Calculated properties

When an O atom (bonded to 1 In, 1 Ga and 1 Zn; 2.29 Å from the defect) at interstitial H (charge -1; as a hydroxyl; nearest metals Ga at 2.4 Å, Ga at 2.5 Å, Zn at 2.5 Å, Ga at 2.8 Å and In at 2.8 Å) in a-InGaZnO4 (cooling rate 3 K/ps) is calculated with HSE06 on r2SCAN geometries (remark: such values missed their lab check; a learned potential made the glass; the structure isn't a minimum in HSE06; metals trap two of the electrons, and in HSE06 such forms are almost never as stable as charge +1; includes a lasting rearrangement of the glass), the ¹⁷O quadrupole coupling constant (C_Q) is 5.99 MHz.